DFT results

A nearest-neighbor N_O–N_O pair in α-quartz GeO2 (P3121, No. 152) (charge 0, atom: Ge with 3 O at 1.75 to 1.77 Å and 1 N at 1.85 Å, 1.9 Å from the defect) was studied in r2SCAN ΔSCF (remark: such values missed their lab check), where its core-level Ge 2p binding-energy shift (relative to the perfect crystal) equals -0.01 eV, its initial-state part of the Ge 2p shift (relative to the perfect crystal) equals 0.19 eV and its final-state (screening) part of the Ge 2p shift (relative to the perfect crystal) equals -0.20 eV.